Task: estimate the B3LYP-D4/C-PCM with no outer waters result for [NiF$_{4}$(H$_{2}$O)$_{2}$]²⁻ in aqueous solution (distorted octahedral, triplet) (remark: a species may have a lower form).
Answer: shortest Ni–F bond length 1.974 Å, greatest distance from Ni to a bonded F atom 2.045 Å, shortest nickel–water bond length 2.274 Å and maximum Ni–O distance to coordinated water 2.283 Å